Computed values

r2SCAN gives Ba6Ca7 (R-3m) a Ba 5d partial density of states at the Fermi level per eV per Ba atom of 0.77 and a Ca 3d partial density of states at the Fermi level per eV per Ca atom of 0.34. r2SCAN gives Sr₂Rh₄BiSb₃ (P-4m2) a ħω_p of 3.60 eV, a root-mean-square Fermi velocity of 4.44 ×10⁵ m/s, a ρλ of 17.8 ×10⁻¹⁶ Ω m², a lowest Drude plasma frequency of 1.83 eV, a maximum plasma frequency of 4.21 eV and a resistivity–mean free path product along the best axis of 13.0 ×10⁻¹⁶ Ω m².